Simulation summary

| crystal | space group | functional | saturation magnetic polarisation J_s [T] | P(E_F) [%] |
|---|---|---|---|---|
| tetragonal CrCo14Ni | P4/mmm, no. 123 | DFT-r2SCAN | 1.51 | -67 |